Calculated properties

Formula; Space group; Case; Theory; Remark; Theoretical band gap [eV]; experimental value
YInSc4Al4N10; P-1; -; PBE0; -; 2.90; -
Sn5Si3; P-43m; -; PBE0; -; 0.88; -
BP (boron monophosphide); P63/mmc; 2D sheet, 3 layers thick; HSE06; -; 0.54; bulk BP (zinc blende, F-43m): band gap = 2.0 eV
CuPt-ordered AlGaAs2; -; -; revPBE+D3(BJ); -; 0.72; -
zirconium tin sulfide (ZrSnS4); Imma; -; PBEsol; -; 0.31; -
Al4PSbAs2; I-4; -; HSE06@PBE; -; 1.69; -
In2Al6As5N3; Pm; -; r2SCAN; -; 0.00; -
WGeSi; I4mm; (110) facet, film 11.6 angstroms in thickness; optB88-vdW; -; 0.00; -
cadmium magnesium zinc telluride (CdMgZn2Te4); Pm; -; HSE06; -; 1.99; -
Sn6MgZnO8; P1; -; HSE06; -; 1.58; -
hafnium zirconium titanium oxide (HfZrTi2O8); C222; -; HSE03; -; 3.55; -
Cs3CuS; P63/mmc; -; PBE; -; 1.78; -
Li2TiO3 (lithium metatitanate); Immm; (010) facet, film 7.9 angstroms in thickness; PBEsol; -; 3.16; -
TiSiC2; R3m; (11-20) surface, 4.8 Å film; HSE06; -; 0.85; -
barium tin hafnium oxide (BaSnHf2O6); Amm2; -; HSE06@PBE; -; 4.54; -
sodium antimonide (NaSb); P21/c; (001) facet, film 11.0 angstroms in thickness; HSE06@PBE; -; 1.34; bulk NaSb (P21/c): band gap = 0.82 eV
ruthenium aluminum germanide (Ru2AlGe); P4/mmm; -; AM05; -; 0.00; -
Ag-Ni-Cd-Sn compound Ag2Ni2Cd3Sn3; Pm; -; AM05; -; 0.00; -
monoclinic barium bismuth oxide; C2/m; -; PBE; -; 0.00; -
cristobalite-like germanium(IV) selenide; I-42d; -; r2SCAN; -; 1.67; GeSe2 (amorphous): optical gap = 2.2 eV (optical absorption)
Ga3As2Sb; P3m1; (11-20) facet, film 6.2 angstroms in thickness; PBEsol; doubtful: the gap is so narrow that the bands may be crossed or inverted; 0.09; -
rutile TiO2; P42/mnm; (110) surface, 6.5 Å film; PBE; -; 2.41; bulk TiO2 (rutile, P42/mnm): band gap = 3.0 eV (direct)
HfO2; P42/nmc; (100) surface, 8.9 Å film; rSCAN; -; 3.70; bulk HfO2 (monoclinic, P21/c): band gap = 5.8 eV
Au-Cu-In compound AuCuIn2; P-3m1; -; LDA; -; 0.00; -